{"compound": "TiIr", "space_group": "P4/mmm", "method": "GGA-PBEsol", "formation energy [eV/atom]": -0.85}
{"compound": "HfNb2VN4", "space_group": "No. 156", "method": "PET-OMat-S (machine-learned potential)", "volume [Å³/atom]": 10.5}
{"compound": "BeZnSeTe", "space_group": "R3m", "method": "r²SCAN", "remark": "without LO-TO splitting", "highest zone-center phonon frequency [cm-1]": 508}
{"compound": "Mn2GeS4", "space_group": "I-42m", "system": "on the lattice of Mn2GeSe4", "method": "GGA-PBEsol", "calculated band gap [eV]": 1.14}